Calculated properties

According to rev-vdW-DF2, C2 adsorbed on Ni-terminated δ-Ni2Si(100) (axes b < a < c) precovered with 19.1 Si per nm² (1.05 nm² cell) (remark: the surface itself rearranges; the layer rearranges into a lower form than its reference; an adsorbed state may be short-lived) has a total net Bader charge summed over the adsorbate atoms of -3.32 e, an adsorbate-induced work function change of 0.25 eV and a maximum harmonic vibrational wavenumber of the adsorbate of 1038 cm-1.